We ran DFT (PBEsol) on the (110) surface of InGeI3 (Cmcm) (8.3 Å film) and found that its surface energy γ is 0.16 J/m2.
We ran DFT (r2SCAN) on the (110) surface of IrGaGe2 (Cmcm) (10.7 Å film) and found that its workfunction is 4.51 eV.
We ran EAM (force field) on Fe3Pd4Ni2 (No. 12) and found that its shear modulus (VRH average) is 46.30 GPa, its VRH Young's modulus is 127.1 GPa, its maximum zone-centre vibrational frequency of the computational cell is 242.4 1/cm, its ν_VRH is 0.373, its polycrystalline longitudinal sound velocity is 4.769 km s⁻¹ and its speed of sound (shear waves, polycrystal) is 2.148 km s⁻¹.
We ran mBEEF on neutral Vac_Sr in SrNi3Si2 (No. 194) (36-site supercell) and found that its density of electronic states g(E) within roughly 0.4 eV on either side of the Fermi level is 0.463 states/eV per atom.